Simulation summary

| Crystal | Symmetry | Case | Method | Result | measured |
|---|---|---|---|---|---|
| ruthenium tetraphosphide | P2_1/c, #14 | temperature: 600, bands: hse06, carriers: holes, doping: 19 | r2SCAN's bands fitted to HSE06's (with spin-orbit coupling) | electronic band gap used (HSE06 hybrid functional, spin-orbit effects included) 1.83 eV | - |
| Ca3Sc2S5 | R-3m, #166 | - | r2SCAN+rVV10 | density ρ 3.01 g/cm^3; decomposition energy (negative if stable) 30 meV per atom; cohesive energy Ec 5.37 eV per atom; density of states at the Fermi level 0.22 per eV per atom | - |
| Y2MoO6 | Ccce, #68 | start: r²SCAN, carriers: holes | G0W0 from r2SCAN, with spin-orbit coupling where it matters, averaged at 300 K, over all directions | average hole effective mass (G0W0) 1.97 m_0 | - |
| Cs3RbPb2Ge2 | C2, #5 | - | DFT (r2SCAN) | G-modulus 4 GPa; Young's modulus 11 GPa | - |
| Ca2PbS3 | P-3m1, #164 | - | r2SCAN+rVV10 | electron DOS mass 2.68 m_0; hole density-of-states effective mass 0.63 m_0; minimum energy separation to the next conduction band for states near the CBM 0.29 eV; m*e along the lightest axis 0.71 m_0; energy separation between the CBM and the opposite-spin conduction band edge 0.00 eV; energy separation to the next conduction band at the CBM 0.29 eV | - |
| MoSiO4 | I4_1/amd, #141 | no spin | r2SCAN+U | calculated Eg (direct) 1.13 eV | - |
| BiTe4I | P3m1 | (11-20) surface | DFT (r2SCAN) | surface energy 0.3 J/m2 | - |
| Na2TlW2Mo2O12 | P4_2/nnm, #134 | - | DFT (r2SCAN) | smallest eigenvalue of the plasma frequency tensor 4.74 eV; ratio of the two largest principal plasma energies (smaller/larger) 1; solar absorptance of a flat surface 49 %; visible light transmission (VLT) at 200 nm film thickness 9 %; −ε1/ε2 at 555 nm 0.00; optical reflectivity at a wavelength of 555 nm 7 % | - |
| HfGeO4 | I41/amd | temperature: 300 | Boltzmann equation in r2SCAN | average lattice thermal conductivity at 300 K from the Boltzmann transport equation with r2SCAN 12.93 W/m-K; lowest principal lattice thermal conductivity at 300 K from the phonon Boltzmann equation with r2SCAN force constants 12.24 W/m-K; κL anisotropy (max/min) at 300 K from the r²SCAN phonon BTE 1.17; average phonon linewidth-to-frequency ratio at 300 K from the Boltzmann transport equation with r2SCAN 1.38 %; relative coherence contribution to the lattice thermal conductivity at 300 K (BTE, r2SCAN) 2.87 % | - |
| RuO2 | P42/mnm | - | DFT (r2SCAN) | formation energy per atom -1.2 eV per atom | formation enthalpy -72.8 kcal/mol (298 K) |
| NiMnO3 | R3c | - | r2SCAN+U | magnetic moment 0.2 μ_B/atom | NiMnO3 (R-3): saturation moment per atom 0.152 μB (0 K) |
| In4Ge4O13F | F-43m | - | r2SCAN+rVV10 | cell volume per atom 11 Å³ per atom | - |
| CaNiO2 | R-3m, #166 | - | r2SCAN+U | bulk modulus K 155 GPa | - |
| MgIn2I4 | P42/mbc | - | DFT (r2SCAN) | cell volume per atom 44 Å³ per atom | - |
| (110)-oriented MgGa6Al5Nb3O24 surface | Cm, #8 | - | DFT (r2SCAN) | surface energy 1.3 J/m2 | - |
| (01-12)-oriented RuSi3B4C3 surface | P3m1, #156 | - | DFT (r2SCAN) | surface energy 2.7 J/m2 | - |